Compound, Symmetry, Case, Method, Remark, Result
hexagonal lanthanum(III) oxide, -, "Cr(La), net spin 4 μB at charge -1 and 5 μB at charge -2, in a metastable form at charge -1", HSE, one charge is never the lowest (negative U); the spin is unsure; the host also self-traps holes; such values missed their lab check, 0 K emission peak width (FWHM) for capture of a VBM hole by the -2 charge state 0.50 eV
α-quartz silicon dioxide, -, "(Zr(Si)–Oᵢ) defect complex, net spin 0 μB at charge 0 and 1 μB at charge -1", DD-r2SCAN, a lower electronic state was found; such values missed their lab check, 0 K emission peak width (FWHM) for capture of a VBM hole by the -1 charge state 0.76 eV
4H-SiC, P63mc, "B on C's site next to a vacancy of C, on the quasi-cubic site of C and the quasi-cubic site of C, net spin 1 μB at charge 0 and 0 μB at charge -1", r²SCAN, such values missed their lab check, 0 K emission peak width (FWHM) for capture of a VBM hole by the -1 charge state 0.40 eV
diamond cubic silicon, -, "Ir(Si), net spin 0 μB at charge +1 and 1 μB at charge 0", DD-r2SCAN, such values missed their lab check, full width at half maximum of the emission band at 0 K for electron capture at charge +1 0.11 eV; 0 K emission peak width (FWHM) for capture of a VBM hole by the 0 charge state 0.11 eV
wurtzite GaN, P63mc, "interstitial Fe, net spin 4 μB at charge +2 and 3 μB at charge +1", HSE, such values missed their lab check, full width at half maximum of the emission band at 0 K for electron capture at charge +2 0.42 eV; 0 K emission peak width (FWHM) for capture of a VBM hole by the +1 charge state 0.38 eV
monoclinic ZrO2, P21/c, "Cl on O's site, on the O site with 3 Zr neighbours at a mean 2.09 Å, net spin 0 μB at charge +1 and 1 μB at charge 0", DD-r2SCAN, the host also self-traps holes; such values missed their lab check, 0 K emission peak width (FWHM) for capture of a VBM hole by the 0 charge state 0.55 eV
Si2N2O, Cmc21, "Bi on Si's site, net spin 0 μB at charge +1 and 1 μB at charge 0", r²SCAN, such values missed their lab check, full width at half maximum of the emission band at 0 K for electron capture at charge +1 0.52 eV
monoclinic hafnium dioxide, "P2₁/c, monoclinic", "(Ba(Hf)–V(O)) defect complex, on the O site with 3 Hf neighbours at a mean 2.08 Å, net spin 0 μB at charge -2 and 1 μB at charge -3", r²SCAN, a lower electronic state was found; one charge would lose its carrier to a band; the host also self-traps holes; such values missed their lab check, 0 K emission peak width (FWHM) for capture of a VBM hole by the -3 charge state 0.47 eV
wurtzite zinc(II) oxide, "P6₃mc, hexagonal", "(Cu(Zn)–V(O)) defect complex, net spin 1 μB at charge +2 and 0 μB at charge +1", HSE, such values missed their lab check, 0 K emission peak width (FWHM) for capture of a VBM hole by the +1 charge state 0.43 eV
diamond-cubic germanium, "Fd3̄m, cubic", "(In(Ge)–In(Ge)) defect complex, net spin 0 μB at charge 0 and 1 μB at charge -1", HISS, the pair isn't bound at some charges; such values missed their lab check, full width at half maximum of the emission band at 0 K for electron capture at charge 0 0.14 eV; 0 K emission peak width (FWHM) for capture of a VBM hole by the -1 charge state 0.10 eV
C, Fd-3m, "Mg on C's site, net spin 3 μB at charge +1 and 2 μB at charge 0", r²SCAN, such values missed their lab check, 0 K emission peak width (FWHM) for capture of a VBM hole by the 0 charge state 0.26 eV
cuprite (dicopper oxide), -, "Hᵢ, net spin 0 μB at charge +1 and 1 μB at charge 0, in a metastable form at charge +1", HISS, such values missed their lab check, full width at half maximum of the emission band at 0 K for electron capture at charge +1 0.18 eV; 0 K emission peak width (FWHM) for capture of a VBM hole by the 0 charge state 0.15 eV
ordered Hf₀.₅Zr₀.₅O₂, "Pc, monoclinic", "C(O), on the O site with 2 Hf + 2 Zr neighbours at a mean 2.19 Å, net spin 1 μB at charge +3 and 0 μB at charge +2", DD-r2SCAN, it has rearranged away from the named sites; such values missed their lab check, full width at half maximum of the emission band at 0 K for electron capture at charge +3 0.50 eV
cubic Y2O3, Ia-3, "N on O's site, net spin 1 μB at charge +4 and 2 μB at charge +3, in a metastable form at charge +3", r²SCAN, it has rearranged away from the named sites; one charge is never the lowest (negative U); a lower electronic state was found; the host also self-traps holes; such values missed their lab check, 0 K emission peak width (FWHM) for capture of a VBM hole by the +3 charge state 0.47 eV
zincblende gallium(III) arsenide, "F4̄3m, cubic", "(Se(As)–Hᵢ) defect complex, net spin 0 μB at charge +2 and 1 μB at charge +1, in a metastable form at charge +1", HSE, one charge is never the lowest (negative U); the pair isn't bound at some charges; such values missed their lab check, 0 K emission peak width (FWHM) for capture of a VBM hole by the +1 charge state 0.19 eV
α-aluminium oxide, -, "Au(Al), net spin 1 μB at charge +1 and 2 μB at charge 0", r²SCAN, such values missed their lab check, full width at half maximum of the emission band at 0 K for electron capture at charge +1 0.73 eV
wurtzite aluminum nitride, "P6₃mc, hexagonal", "Au(Al), net spin 3 μB at charge +1 and 2 μB at charge 0", DD-r2SCAN, such values missed their lab check, full width at half maximum of the emission band at 0 K for electron capture at charge +1 0.40 eV; 0 K emission peak width (FWHM) for capture of a VBM hole by the 0 charge state 0.42 eV
tetragonal SrTiO3, I4/mcm, "Hg on Ti's site, net spin 0 μB at charge 0 and 1 μB at charge -1, in a metastable form at charge 0", HISS, one charge is never the lowest (negative U); depends on the cell's size; may include a distortion of the host itself; such values missed their lab check, full width at half maximum of the emission band at 0 K for electron capture at charge 0 0.62 eV
anatase TiO2, I41/amd, "Co on Ti's site, net spin 2 μB at charge +1 and 1 μB at charge 0", HISS, the same atoms are lower as another defect; a lower electronic state was found; such values missed their lab check, full width at half maximum of the emission band at 0 K for electron capture at charge +1 0.57 eV
hexagonal boron nitride, -, "Mg(B), net spin 2 μB at charge +1 and 1 μB at charge 0", DD-r2SCAN, it has rearranged away from the named sites; such values missed their lab check, full width at half maximum of the emission band at 0 K for electron capture at charge +1 0.55 eV; 0 K emission peak width (FWHM) for capture of a VBM hole by the 0 charge state 0.50 eV
β-silicon nitride, -, "(Ge(Si)–Ge(Si)) defect complex, net spin 1 μB at charge -1 and 0 μB at charge -2, in a metastable form at charge -1", HISS, it has rearranged away from the named sites; one charge is never the lowest (negative U); such values missed their lab check, full width at half maximum of the emission band at 0 K for electron capture at charge -1 0.60 eV; 0 K emission peak width (FWHM) for capture of a VBM hole by the -2 charge state 0.52 eV
rutile SnO2, P42/mnm, "Tc on Sn's site, net spin 1 μB at charge +2 and 2 μB at charge +1", r²SCAN, such values missed their lab check, full width at half maximum of the emission band at 0 K for electron capture at charge +2 0.48 eV